| crystal | space group | theory | formation energy from the elements [eV atom⁻¹] |
|---|---|---|---|
| CoGa$_{4}$GeTi | P4/mmm | r2SCAN meta-GGA | -0.22 |